Computed values

| compound | symmetry | system | method | net spin on all the Al atoms [electrons] | net spin on all the O atoms [electrons] |
|---|---|---|---|---|---|
| alpha-aluminum(III) oxide | R-3c | nearest-neighbor O_{i}–O_{i} pair, spin-1/2 center with charge +1 and roughly C1 symmetry | HSE06 | 0.00 | 1.00 |